Simulation summary

r2SCAN with HSE06 band edges gives Ta vacancy in LiTa3O8 [C2/c] (site 8f at 0.24 0.09 0.75) a (-2/-5) charge transition level above the VBM of 2.43 eV and a (-2/-5) charge transition level below the CBM of 2.51 eV.